Calculated properties

hexagonal Ba₃Nb₂O₉Zr in P6₃/mmc was studied in r2SCAN, where its modulus of rigidity (G) equals 73 GPa and its modulus of elasticity equals 187 GPa.
Within r2SCAN, LaMnSbO6 in P312 is found to have a modulus of rigidity (G) of 61 GPa and a modulus of elasticity of 161 GPa.
Within r2SCAN+rVV10, Sb2TeSe2 in R-3m is found to have a modulus of rigidity (G) of 21 GPa and a modulus of elasticity of 53 GPa.
Within r2SCAN, monoclinic S₅Sc₆ in C2/m is found to have a modulus of rigidity (G) of 52 GPa and a modulus of elasticity of 133 GPa.
Sc6Bi5Te in C2/m was studied in r2SCAN, where its modulus of rigidity (G) equals 38 GPa and its modulus of elasticity equals 95 GPa.
Within r2SCAN, KBiS2 in R-3m is found to have a modulus of rigidity (G) of 26 GPa and a modulus of elasticity of 64 GPa.
cubic AlMn₂V in Fm-3m was studied in r2SCAN, where its modulus of rigidity (G) equals 82 GPa and its modulus of elasticity equals 195 GPa.
Within r2SCAN, tetragonal Al₂S₂Te in I4₁md is found to have a modulus of rigidity (G) of 23 GPa and a modulus of elasticity of 55 GPa.
Within r2SCAN, rhombohedral AsInO₃ in R3m is found to have a modulus of rigidity (G) of 25 GPa and a modulus of elasticity of 69 GPa.
Fe3Al2Ge in P-3m1 was studied in r2SCAN, where its modulus of rigidity (G) equals 56 GPa and its modulus of elasticity equals 144 GPa.
Within r2SCAN, rhombohedral ordered Ba₀.₅Sr₀.₅O in R-3m is found to have a modulus of rigidity (G) of 46 GPa and a modulus of elasticity of 117 GPa.
tetragonal Bi₄Sc₅Se in I4/mmm was studied in r2SCAN, where its modulus of rigidity (G) equals 38 GPa and its modulus of elasticity equals 97 GPa.